1. a-InGaZnO (In:Ga:Zn = 1:1:2) with one O atom replaced by F, O site, original bond lengths Ga–O 1.92 Å, Zn–O 1.94 and 2.03 Å, In–O 2.20 Å, EF at the CBM, referenced to ½F2 and ½O2: HISS (remark: a learned potential made the glass; not checked against measurements; one site in one model; the ion has left its site, so it's more like an interstitial near a neutral vacancy; includes a lasting rearrangement of the glass) ΔEf (charge -1) 0.91 eV
2. SiHF adsorbed on the Ru(0001) surface: optB88-vdW//rev-vdW-DF2 (remark: the same calculation in rev-vdW-DF2 missed its lab check; a bond is so stretched that an adsorbate may be little more than its pieces; some starts fell apart, so it may be short-lived) formation energy E_f with respect to gaseous HF, SiH4 and H2 -3.05 eV
3. SiHN(C(CH3)(NCH3))(CH3)/Rh(111): RPBE//rev-vdW-DF2 (remark: the same calculation in rev-vdW-DF2 missed its lab check; some starts fell apart, so it may be short-lived) E_f (vs. CH4(g), NH3(g), SiH4(g), H2(g)) 3.99 eV
4. interstitial F in amorphous In-Ga-Zn oxide (In:Ga:Zn = 2:1:1), at a site where it rests at charge -1 as a fluoride ion, with F bonded to In at 2.17 Å, Zn at 2.46 Å, In at 2.48 Å, In at 2.56 Å, Fermi level at the conduction band minimum, against ½F2: r2SCAN (remark: a learned potential made the glass; not checked against measurements; one site in one model) ΔEf (charge -1) -3.12 eV
5. MoI adsorbed on the Mo(111) surface: rev-vdW-DF2 (remark: this method missed its lab check) energy of formation from Mo(s), HI(g) and H2(g) -2.34 eV
6. SiCl2N(CH3)2 on Si-terminated NiSi2(111): RPBE//rev-vdW-DF2 (remark: the same calculation in rev-vdW-DF2 missed its lab check) formation energy relative to CH4(g), NH3(g), SiH4(g), HCl(g) and H2(g) 0.47 eV
7. one N atom replacing one O atom in a-InGaZnO4 at a reduced density of 4.75 g/cm³, oxygen position formerly bound to gallium at 1.84 and 2.02 Å, indium at 2.25 Å and zinc at 2.35 Å, Fermi level at the bottom of the conduction band, relative to half a molecule each of N2 and O2: r2SCAN (remark: a learned potential made the glass; not checked against measurements, and a related check on crystals missed; a single hole may be bound too weakly; one site in one model) ΔEf (charge 0) 4.65 eV
8. one N atom replacing one O atom in amorphous In-Ga oxide (In:Ga atomic ratio 2:1), Fermi level at the conduction band edge, reference states ½N2 and ½O2, oxygen site with original nearest neighbors Ga (1.83 Å) and In (2.03, 2.11 Å): HSE06 (remark: a learned potential made the glass; not checked against measurements, and a related check on crystals missed; a single hole may be bound too weakly; one site in one model) ΔEf (charge 0) 4.77 eV
9. acac adsorbed on Si-terminated CoSi2(111) precovered with 4.0 Si per nm², 1.49 nm² cell, acac: acetylacetonate: RPBE//rev-vdW-DF2 (remark: the same calculation in rev-vdW-DF2 missed its lab check on clean surfaces; the surface itself rearranges) formation energy E_f with respect to gaseous CH4, H2O and H2 5.82 eV
10. cyclo-CCCH2CHCCHCH2CH adsorbed on Ir(111): RPBE//rev-vdW-DF2 (remark: the same calculation in rev-vdW-DF2 missed its lab check) reaction energy of formation from gaseous CH4 and gaseous H2 10.19 eV
11. fluorine interstitial defect in a-Ga-Zn-O, Ga/Zn = 1/5, fluoride site at q = -1, bond lengths F–Ga 1.89 Å and F–Zn 2.01 Å, EF at the CBM, referenced to ½F2: HSE06 (relaxed in HSE06) (remark: a learned potential made the glass; not checked against measurements; one site in one model) ΔEf (charge -1) -3.58 eV
12. CH3N(CH3)CH2CHN(CH2)CH3 adsorbed on Al/Co-terminated CoAl(110): RPBE//rev-vdW-DF2 (remark: the same calculation in rev-vdW-DF2 missed its lab check) formation energy E_f with respect to gaseous CH4, NH3 and H2 7.97 eV
13. Ta(N(CH3)2)(NH3) adsorbed on N-terminated ε-TaN(10-11): rev-vdW-DF2 (remark: this method missed its lab check) formation energy w.r.t. Ta(s) + CH4(g) + NH3(g) + H2(g) -0.12 eV
14. Ti(NH2)CpCl3 adsorbed on N/Ti-terminated TiN(100): r2SCAN+rVV10//rev-vdW-DF2 (remark: the same calculation in rev-vdW-DF2 missed its lab check) E_form (ref. Ti(s), CH4(g), HCl(g), NH3(g), H2(g)) -2.71 eV
15. interstitial C near the interface of SiO2 with the ±c faces of 4H-SiC, 0.9 Å into the amorphous SiO2 from interface 1, the Si face, (0001), of 4H-SiC against SiO2, bonded to 1 C + 1 O + 1 Si at charge +2, bonded to 1 C + 2 Si at charge -2, Fermi level at the VBM of 4H-SiC, against graphite: HSE06 (remark: one site in one model; the defect moves or rebonds away from this site; not checked against measurements) ΔEf, charge state +2 -0.98 eV, ΔEf, charge state 0 1.62 eV, ΔEf, charge state -1 3.95 eV, ΔEf, charge state -2 7.06 eV
16. Ge vacancy near the SiO2/Si0.75Ge0.25(001) interface (Si0.75Ge0.25 strained to Si), 0.5 Å into the Si0.75Ge0.25 from interface 1, at a site bonded to 1 Ge + 3 Si, Fermi level at the VBM of Si0.75Ge0.25, against Ge: r2SCAN (remark: one site in one model; includes a wider rearrangement of the stack; not checked against measurements) ΔEf, charge state 0 0.55 eV